Computed values

YVO3(100) [No. 62] / DFT-r2SCAN / surface energy γ: 1.50 J m-2
Sr3Al2As4(101) [No. 15] / r²SCAN+rVV10 / surface energy γ: 0.66 J m-2
Mg2IrAl [F-43m], (331) surface / DFT-r2SCAN / surface energy γ: 1.11 J m-2
GdPt2Sn(11-20) [No. 194] / DFT-r2SCAN / surface energy γ: 1.29 J m-2
AgCuZnSiTe4 [I-4], (102) surface / r²SCAN+rVV10 / surface energy γ: 0.45 J m-2
CuAg5 [P4/mmm], (001) surface / DFT-r2SCAN / surface energy γ: 0.98 J m-2
Sc2RuAl3(11-20) [No. 194] / DFT-r2SCAN / surface energy γ: 1.64 J m-2
Cs6K7 [P63/mmc], (10-13) surface / r²SCAN+rVV10 / surface energy γ: 0.13 J m-2
Ta4VSi3 [I4/mcm], (310) surface / DFT-r2SCAN / surface energy γ: 2.71 J m-2
Mn2Pd7Sn3(11-20) [No. 164] / DFT-r2SCAN / surface energy γ: 1.16 J m-2
Cu2ZnSiTe2S2(112) [No. 42] / r²SCAN+rVV10 / surface energy γ: 0.52 J m-2
Ni3Sn-type Ti3In(20-21) / DFT-r2SCAN / surface energy γ: 1.84 J m-2
Ag8Cd3HfGe4Te12Se4 [Cm], (10-1) surface / r²SCAN+rVV10 / surface energy γ: 0.33 J m-2
LiNdGeO4(010) [No. 60] / DFT-r2SCAN / surface energy γ: 1.08 J m-2
Nb2B(312) [No. 140] / DFT-r2SCAN / surface energy γ: 2.91 J m-2
Ta3Cu2(001) [No. 139] / r²SCAN+rVV10 / surface energy γ: 2.58 J m-2
Mn2Ga2Si(02-21) [No. 164] / DFT-r2SCAN / surface energy γ: 1.30 J m-2
higher manganese silicide Mn4Si7(104) / DFT-r2SCAN (remark: may be polar) / surface energy γ: 1.96 J m-2
V2AlN(20-21) [No. 194] / DFT-r2SCAN / surface energy γ: 1.99 J m-2
WAlSi(10-11) [No. 153] / DFT-r2SCAN / surface energy γ: 2.29 J m-2
La3Ni3Sb4(321) [No. 220], spin-unpolarized / DFT-r2SCAN / surface energy γ: 0.96 J m-2
As5Se8(100) [No. 216] / r²SCAN+rVV10 / surface energy γ: 0.25 J m-2
ScNiB2(113) [No. 62], spin-unpolarized / DFT-r2SCAN / surface energy γ: 2.29 J m-2
BaPb2(SO4)3(111) [No. 1] / DFT-r2SCAN / surface energy γ: 0.39 J m-2